With PBE+D3(BJ), we obtain for orthorhombic Ta2WMoSe8 [Pmm2, no. 25] (+1.2% (010) biaxial strain) an a of 3.392 Å, a b lattice parameter of 12.56 Å, a lattice constant c of 5.884 Å, a theoretical density of 8.436 g/cm3, a mean nearest-neighbor separation of 2.560 Å and a minimum distance from Ta to its nearest neighbors of 2.580 Å. Calculations on tetragonal Sr2HfSnO6 [P4/mmm, no. 123] (at p = 1.5 GPa) with GGA-PBE yield a volume of 14 Å³ per atom. With GGA-PBEsol, we obtain for tetragonal RuMo2Pd [P4/mmm, no. 123] a density of states within about 0.4 eV of the Fermi energy of 1.015 states/eV per atom. With GGA-PBE, we obtain for ZnPdO2 [Pmna] (+2% biaxial strain in the (010) plane) a volume of 13 Å³ per atom.